a shorted capacitor of polar (Pca21) HfO2 (001) between Mo(110) electrodes (8 cation planes thick, bcc Mo strained to fit the film, abrupt single-domain model, polarization counted from cubic fluorite, with 1/2 O added and 1/2 H added for each outermost cation at its top interface, polarized toward the top interface) was studied in r²SCAN+rVV10 (remark: the same calculation in HSE06 missed its lab check), where its electron injection barrier at the electrode from which the polarization points away equals 1.87 eV, its Φ_n (P pointing toward the interface) equals 1.73 eV, its hole Schottky barrier height with polarization pointing away from the interface equals 3.09 eV and its p-type SBH (polarization into the interface) equals 3.23 eV.
a polar orthorhombic Hf0.5Zr0.5O2(001) thin film (space group Pca2_1) with silicon-terminated CoSi2(001) top and bottom electrodes shorted together (8 cation planes thick, ordered alloy, fluorite-type CoSi2 strained to fit the film, abrupt single-domain model, polarization counted from cubic fluorite, with 1/2 H added for each outermost cation at its top interface, polarized away from the top interface) was studied in PBEsol on r²SCAN+rVV10 geometries (remark: the same calculation in HSE06 missed its lab check; the electrode is strained by up to 5.1%), where its electron injection barrier at the electrode from which the polarization points away equals 1.13 eV, its Φ_n (P pointing toward the interface) equals 1.29 eV, its hole Schottky barrier height with polarization pointing away from the interface equals 2.88 eV and its p-type SBH (polarization into the interface) equals 2.72 eV.
Within PBEsol on r²SCAN+rVV10 geometries, a P4mm PbTiO3(001) ferroelectric capacitor with NbO2-terminated SrNbO3(001) top and bottom electrodes in short circuit (17 cation planes thick, ending in PbO, cubic perovskite SrNbO3 strained to fit the film, started as one domain, polarity named as it started) (remark: the same calculation in HSE06 missed its lab check; the film split into two opposed domains, so its polarization and field are only means; the relaxation didn't fully converge; sensitive to the k-mesh; sensitive to spin; carriers spilled into the film in r2SCAN+rVV10, so barriers and fields reflect a pinned band edge, not the interface; rough, as the potential in the film isn't linear) is found to have an electron injection barrier at the electrode from which the polarization points away of -0.55 eV, a Φ_n (P pointing toward the interface) of -0.68 eV, a hole Schottky barrier height with polarization pointing away from the interface of 2.07 eV and a p-type SBH (polarization into the interface) of 2.20 eV.
Within TASK on r²SCAN+rVV10 geometries, a shorted capacitor of wurtzite AlN (0001) between Pt(111) electrodes (8 cation planes thick, fcc Pt strained to fit the film, abrupt single-domain model, with 1/3 H added for each outermost cation at its top interface, polarized away from the top interface) (remark: the same calculation in HSE06 missed its lab check; an electrode reconstructed) is found to have an electron injection barrier at the electrode from which the polarization points away of 4.24 eV, a Φ_n (P pointing toward the interface) of 4.40 eV, a hole Schottky barrier height with polarization pointing away from the interface of 1.78 eV and a p-type SBH (polarization into the interface) of 1.62 eV.